DFT results

When a (0 0 1)-oriented Ca4PdIn surface in C2/c (t_film = 11.2 Å) is calculated with GGA-PBEsol, the vacuum work function is 2.90 eV.